DFT results

[PBEsol] Mg4ZnCdO6 (C2), -1% uniaxial strain along [010]: directional harmonic mean hole mass ⟨1/mh*⟩⁻¹ = 0.917 mₑ, E(ε) − E(0) = 0.867 meV/atom, uniaxial stress σ (positive in tension) = -2.470 GPa
[r2SCAN] MgHg2Be2Te5 (R3m), at 2 GPa: directional harmonic mean hole mass ⟨1/mh*⟩⁻¹ = 0.314 mₑ
[HSE06+D3] C14H8Fe2N6O4S4 (P-1), at 4 GPa: directional harmonic mean hole mass ⟨1/mh*⟩⁻¹ = 1.768 mₑ, largest on-site spin moment = 3.209 Bohr magnetons
[MGGAC] AtIBr2 (Cmc21): directional harmonic mean hole mass ⟨1/mh*⟩⁻¹ = 1.613 mₑ
[r2SCAN] In2Al4As3P3 (P3m1), +1.5% biaxial strain in the (0001) plane: directional harmonic mean hole mass ⟨1/mh*⟩⁻¹ = 0.292 mₑ, E(ε) − E(0) = 5.246 meV/atom, average of the two in-plane principal stresses (tension taken as positive) = 2.363 GPa
[r2SCAN] Al4Ti3O12 (R-3): directional harmonic mean hole mass ⟨1/mh*⟩⁻¹ = 1.062 mₑ
[r2SCAN+rVV10] C12O12Ru4S4 (I-43m), at 4.5 GPa (remark: doubtful): directional harmonic mean hole mass ⟨1/mh*⟩⁻¹ = 4.026 mₑ
[vdW-DF2] C6H6GaIO2 (P-1) (remark: doubtful): directional harmonic mean hole mass ⟨1/mh*⟩⁻¹ = 3.044 mₑ
[PBEsol] LuTaN2O (P21/c), on the lattice of LaTaN2O (remark: doubtful): directional harmonic mean hole mass ⟨1/mh*⟩⁻¹ = 1.158 mₑ
[PBEsol] Ag2TiSe3 (Cmc21) (remark: doubtful: the gap is so narrow that the bands may be inverted): directional harmonic mean hole mass ⟨1/mh*⟩⁻¹ = 0.374 mₑ
[r2SCAN] SrPb5Te6 (C2/m): directional harmonic mean hole mass ⟨1/mh*⟩⁻¹ = 0.224 mₑ
[r2SCAN] cubic BaZrO3, -2% biaxial strain in the (110) plane: directional harmonic mean hole mass ⟨1/mh*⟩⁻¹ = 1.292 mₑ, E(ε) − E(0) = 12.72 meV/atom, average of the two in-plane principal stresses (tension taken as positive) = -7.083 GPa
[PBEsol] Li6Pb4TaNbN8 (C2): directional harmonic mean hole mass ⟨1/mh*⟩⁻¹ = 0.873 mₑ, median of the optical transition energies = 4.457 eV
[LDA] CO2 (P42/mnm), at 8 GPa (remark: doubtful): directional harmonic mean hole mass ⟨1/mh*⟩⁻¹ = 1.614 mₑ
[rev-vdW-DF2] GeH3Cl (Cmc21) (remark: doubtful): directional harmonic mean hole mass ⟨1/mh*⟩⁻¹ = 1.408 mₑ
[LDA] InSeBr (P63mc): directional harmonic mean hole mass ⟨1/mh*⟩⁻¹ = 0.559 mₑ
[TASK] LaClAt2 (R3m): directional harmonic mean hole mass ⟨1/mh*⟩⁻¹ = 0.670 mₑ
[r2SCAN] wurtzite ZnTe (P63mc): directional harmonic mean hole mass ⟨1/mh*⟩⁻¹ = 0.281 mₑ; vs lab value: ZnTe (zinc blende, F-43m): hole mass 0.6 m_e (single value)
[mTASK] Cs2Na3Br5 (C2/m), on the lattice of Rb2Na3Br5 (remark: doubtful): directional harmonic mean hole mass ⟨1/mh*⟩⁻¹ = 3.115 mₑ
[r2SCAN] CuAlTe2 (I-42d), -0.75% uniaxial strain along [001]: directional harmonic mean hole mass ⟨1/mh*⟩⁻¹ = 0.317 mₑ, E(ε) − E(0) = 0.235 meV/atom, uniaxial stress σ (positive in tension) = -0.186 GPa
[PBEsol+D3] SnAl2O4 (Cmcm): directional harmonic mean hole mass ⟨1/mh*⟩⁻¹ = 0.629 mₑ
[LDA] Pb2HgS2I2 (C2/m): directional harmonic mean hole mass ⟨1/mh*⟩⁻¹ = 0.947 mₑ, VRH shear modulus G = 12.33 GPa, isotropic Young's modulus in the Voigt–Reuss–Hill (VRH) scheme = 32.87 GPa, Poisson's ratio from the Hill-averaged bulk and shear moduli = 0.333, polycrystalline longitudinal sound velocity = 2.592 km/s
[r2SCAN] CsAlS2 (C2/c), on the lattice of CsAlSe2 (remark: doubtful): directional harmonic mean hole mass ⟨1/mh*⟩⁻¹ = 2.601 mₑ
[SCAN] C4O2Se4 (P21/c) (remark: doubtful): directional harmonic mean hole mass ⟨1/mh*⟩⁻¹ = 3.668 mₑ